formula & method & remark & activation barrier from the separately adsorbed reactants [eV] \\
\hline
IrSi(011) surface step from IrCl(CO)$_{3}$* + H* to Ir(CO)$_{3}$* + HCl* (terminating layer Si, crystal axes b < a < c) & RPBE//rev-vdW-DF2 & the barrier may be too low, as DFT didn't follow the whole path; a much lower path may exist & 1.26 \\